Calculated properties

| Crystal | Space group | Theory | Remark | Result |
|---|---|---|---|---|
| S1 Se3 Ti1 W1 | P3m1 | GFN1-xTB (tight binding) | doubtful: it relaxed to a cell whose proportions differ from the given one's by over 8%; without LO-TO splitting | highest optical phonon frequency at Γ 333 cm⁻¹ |
| YTi2 | R-3m | HSE06 hybrid DFT | without LO-TO splitting | highest optical phonon frequency at Γ 286 cm⁻¹ |
| Se3 Sn2 | C2/m | r2SCAN+rVV10 | - | N(E) within ~0.4 eV of E_F 0.391 states/eV per atom |
| Ti3Ir2CoAl3 | P-62m | SevenNet-l3i5 (machine-learned potential) | - | bulk modulus B_0 202 GPa |
| Al2 In1 Pt9 | P-3m1 | SCAN+rVV10 | - | formation energy from the elements -0.71 eV/atom |
| As1 Mn1 Sr1 | P4/nmm | rVV10 | not the ground state | theoretical band gap E_g 0.00 eV |
| Al3 As1 Te2 | C2/m | HISS | - | atomic volume 22.1 Å³/atom |
| NbVMo2 | F-43m | DFT-LDA | - | atomic volume 14.9 Å³/atom |